First-principles data

an O vacancy with added H and F near the interface of amorphous SiO2 on amorphous InGaZnO4, 2.2 Å into the amorphous InGaZnO4 from interface 1 / DFT-r2SCAN (remark: one site in one model; this method missed its lab check) / O-H bond length, charge state +2 1.020 Å / harmonic O–H stretching wavenumber in charge state +2 2647 1/cm / O-D stretch frequency in the harmonic approximation, charge state +2 1927 1/cm
V_O–2H complex near the o-HfO₂(100)/a-SiO₂ interface, 0.7 Å from interface 1, on the orthorhombic HfO₂ side / DFT-r2SCAN (remark: one site in one model; this method missed its lab check) / O-H bond length, charge state +2 0.964 Å / harmonic O–H stretching wavenumber in charge state +2 3771 1/cm / anharmonic O-H stretch LVM frequency, charge state +2 3596 1/cm / O-D stretch frequency in the harmonic approximation, charge state +2 2745 1/cm / anharmonic O-D stretch wavenumber at charge state +2 2652 1/cm
Fe_Ga with added H near the a-HfO₂/a-InGaZnO₄ interface, depth in a-InGaZnO₄ = 2.9 Å, relative to interface 1 / DFT-r2SCAN (remark: one site in one model; this method missed its lab check) / O-H bond length, charge state +1 0.983 Å / harmonic O–H stretching wavenumber in charge state +1 3383 1/cm / anharmonic O-H stretch LVM frequency, charge state +1 3113 1/cm / O-D stretch frequency in the harmonic approximation, charge state +1 2463 1/cm / anharmonic O-D stretch wavenumber at charge state +1 2321 1/cm
N_O with added H near the a-HfO₂/a-InGa₃Zn₂O₈ interface, depth in a-InGa₃Zn₂O₈ = 0.6 Å, relative to interface 1 / DFT-r2SCAN (remark: one site in one model; the passivant doesn't stay bonded at the defect; this method missed its lab check) / O-H bond length, charge state +6 0.968 Å / harmonic O–H stretching wavenumber in charge state +6 3701 1/cm / anharmonic O-H stretch LVM frequency, charge state +6 3517 1/cm / O-D stretch frequency in the harmonic approximation, charge state +6 2695 1/cm / anharmonic O-D stretch wavenumber at charge state +6 2597 1/cm
Ge_2O≡Ge• dangling bond with added OH, near the GeO₂/Ge(001) interface, at a depth of 0.8 Å in the Ge from interface 1 / DFT-r2SCAN (remark: one site in one model; the passivant also bonds to other atoms; its depth differs with its charge; this method missed its lab check) / O-H bond length, charge state 0 0.982 Å / harmonic O–H stretching wavenumber in charge state 0 3442 1/cm / anharmonic O-H stretch LVM frequency, charge state 0 3189 1/cm / O-D stretch frequency in the harmonic approximation, charge state 0 2506 1/cm / anharmonic O-D stretch wavenumber at charge state 0 2373 1/cm
N_O with added H near the a-HfO₂/a-InGaZn₄O₇ interface, depth in a-InGaZn₄O₇ = 6.7 Å, relative to interface 1 / DFT-r2SCAN (remark: one site in one model; the passivant doesn't stay bonded at the defect; its depth differs with its charge; this method missed its lab check) / O-H bond length, charge state +6 1.013 Å / harmonic O–H stretching wavenumber in charge state +6 2744 1/cm / anharmonic O-H stretch LVM frequency, charge state +6 2207 1/cm / O-D stretch frequency in the harmonic approximation, charge state +6 1998 1/cm / anharmonic O-D stretch wavenumber at charge state +6 1720 1/cm